Simulation summary

bare α-MoO3(010), ligand transfer O* + PF5 → O-PF4* + F*, which hands F to a top Mo atom (originally bonded to 6 O), 1.29 nm² cell
functional: r2SCAN+rVV10
remark: the ligand ends on another atom; the slab may be too thin
product F-Mo separation across the intended bond: 2.93 angstrom
length of the newly formed P-O bond in the product: 1.59 angstrom

a-InZnO (In:Zn = 1:1), O atom (bonded to 2 In and 2 Zn; 3.44 Å from the defect) at an O vacancy with one H 4.1 Å away (charge -1; as H on metal; the missing O was bonded to 2 In and 2 Zn; the metals nearest to the vacant site are Zn at 1.6 Å, In at 1.8 Å, In at 2.5 Å, In at 3.1 Å and Zn at 3.3 Å)
functional: r2SCAN
remark: such values missed their lab check; a learned potential made the glass; metals trap two of the electrons, and in HSE06 such forms are almost never as stable as charge +1; the sign means little, as η is near 1
¹⁷O QCC (C_Q): 2.80 MHz
EFG asymmetry parameter η: 0.95

monoclinic zirconium dioxide (P2_1/c, no. 14), Au_Zr center, net spin 1 μB at charge -2 and 0 μB at charge -3, in a metastable form at charge -3
functional: DD-r2SCAN + one-dimensional multiphonon theory with HSE06 coupling
remark: depends on where the coupling is taken; such values missed their lab check badly, and real capture can be far faster
direct multiphonon electron capture cross-section at 300 K, charge state -2: 1.2e-18 cm²

theta-Al2O3 (C2/m), Hf on Al's site, charge 0, spin 1/2, on the Al site with 6 O at a mean 1.93 Å, about Cs symmetry, nucleus: Al with 4 O at 1.76 to 1.79 Å, 3.0 Å from the atom with the most spin, mean of 2 alike
functional: r2SCAN on HSE06 geometries
Voronoi atomic spin population ρ: 0.087 electrons

disilicon dinitride oxide (Cmc2_1, no. 36), Ni_Si center, net spin 3 μB at charge -1 and 2 μB at charge -2
functional: HSE06
remark: such values missed their lab check
E(q = -1, Req of q = -2) − E(q = -1, Req of q = -1): 0.87 eV
Huang-Rhys parameter for charge state -1, from the relaxed geometry of charge state -2: 17
effective harmonic phonon energy of the q = -1 potential energy curve in the -1/-2 configuration coordinate diagram: 42 meV
E(q = -2, Req of q = -1) − E(q = -2, Req of q = -2): 0.87 eV
Huang-Rhys parameter for charge state -2, from the relaxed geometry of charge state -1: 17
effective harmonic phonon energy of the q = -2 potential energy curve in the -1/-2 configuration coordinate diagram: 42 meV

a Si vacancy with added 4 H near the interface of SiO2 on the polar faces of 4H-SiC, 0.7 Å into the 4H-SiC from interface 1, the Si face, (0001), of 4H-SiC against SiO2
functional: HSE06
remark: one site in one model; a metastable level; a broken-symmetry spin state; its depth differs with its charge; this method missed its lab check
position of the +2/+1 charge transition level relative to the valence-band maximum of 4H-SiC: 0.88 eV

diamond cubic Si (Fd-3m), C on Si's site next to Sb on Si's site, net spin 0 μB at charge +1 and 1 μB at charge 0
functional: r2SCAN
remark: the pair isn't bound at some charges; from an extrapolated curve; such values missed their lab check
E(q = 0, Req of q = +1) − E(q = 0, Req of q = 0): 0.19 eV
Huang-Rhys parameter for charge state 0, from the relaxed geometry of charge state +1: 9.9

a-GaZnO (Ga:Zn = 5:1), O atom (bonded to 2 Ga and 2 Zn; to 2 Ga and 1 Zn without the defect; 2.62 Å from the defect) at an O vacancy holding two H (charge 0; as two H on metals; the missing O was bonded to 3 Ga; nearest metals Ga at 1.7 Å, Ga at 1.9 Å, Ga at 2.1 Å, Zn at 2.9 Å and Ga at 3.0 Å)
functional: HSE06 on r2SCAN geometries
remark: such values missed their lab check; a learned potential made the glass
¹⁷O QCC (C_Q): 2.40 MHz